DFT results

1. MgCdZn₄Se₆ (space group P3m1, No. 156): HSE06 volume 25 Å³ per atom